First-principles data

HfTiMoPt [I4/mmm, no. 139]; mBEEF; volume: 16.4 Å³/atom